Within DFT-r2SCAN, Pt3In4 (R-3m) is found to have a formation energy of -0.56 eV/atom.
Y3AlC3 (Pmma) was studied in r2SCAN+rVV10, where its formation energy equals -0.53 eV/atom.
Within r2SCAN0, Ba3SiO5 (I4/mcm) is found to have a formation energy of -3.19 eV/atom.
Within DFT-HSE06, M-LiTa3O8 is found to have a formation energy of -2.89 eV/atom.
BaCaSi (Pnma) was studied in DFT-r2SCAN, where its formation energy equals -0.53 eV/atom.
Within DFT-r2SCAN, Zr3AgN (Cmcm) is found to have a formation energy of -0.89 eV/atom.
Dy2Co2Ga (Immm) was studied in revTPSS, where its formation energy equals -0.39 eV/atom.
Within DFT-r2SCAN, hexagonal HfB2 (non-spin-polarized) is found to have a formation energy of -1.07 eV/atom. Experimentally, HfB2 (hexagonal, P6/mmm) has a formation enthalpy of -1.161 eV/atom.
BaAg3Sb2 (C2/m) was studied in r2SCAN+rVV10, where its formation energy equals -0.46 eV/atom.
Nd2S3 (Pnma) was studied in DFT-r2SCAN, where its formation energy equals -2.40 eV/atom. When it is measured, the formation enthalpy is -1191 kJ/mol (orthorhombic, 298 K).
Within r2SCANh, Bi7Ga16TaS32 (I4) is found to have a formation energy of -0.72 eV/atom.
La3Al (Pm-3m) was studied in DFT-r2SCAN, where its formation energy equals -0.22 eV/atom.
Within DFT-r2SCAN, Bi7Zn16InV8O48 (P1) is found to have a formation energy of -1.92 eV/atom.
kesterite Cu2BeSnSe4 was studied in DFT-HSE06, where its formation energy equals -0.54 eV/atom.
TiNi3Al2 (P-3m1) was studied in DFT-PBEsol, where its formation energy equals -0.64 eV/atom.
Within DFT-HSE06, BeSiP2 (I-42d) is found to have a formation energy of -0.46 eV/atom.
ThPt2Al (P6_3/mmc) (non-spin-polarized) was studied in DFT-r2SCAN, where its formation energy equals -1.24 eV/atom.
Within DFT-r2SCAN, AlVMoO7 (Pnma) is found to have a formation energy of -2.54 eV/atom.
CoNi3Si4 (P2_1/m) was studied in r2SCAN-L, where its formation energy equals -0.41 eV/atom.
Within DFT-r2SCAN, Mg3Au (P6_3/mmc) is found to have a formation energy of -0.41 eV/atom.
Within DFT-r2SCAN, ZrZn2In (P4/mmm) is found to have a formation energy of -0.36 eV/atom.
Within r2SCAN+rVV10, ZnBeO2 (I-42d) is found to have a formation energy of -2.31 eV/atom.
CaAlO(BO3) (Ccc2) was studied in DFT-HSE06, where its formation energy equals -3.02 eV/atom.
Within DFT-r2SCAN, YIn2Pb (P4/mmm) is found to have a formation energy of -0.46 eV/atom.